low-density amorphous structure of InGaZnO4 at 5.53 grams per cubic centimetre, 11 O atoms (those within 4 Å of the defect) at an O vacancy (charge 0; the missing O was bonded to 2 In and 2 Ga; nearest metals Ga at 1.7 Å, In at 1.8 Å, In at 2.4 Å, Ga at 2.5 Å and In at 3.3 Å) by DFT (r2SCAN) (remark: not checked against measurements; a learned potential made the glass) -> mean initial-state O 1s core-level shift (CLS) in binding energy vs. the same atoms without the defect -0.08 eV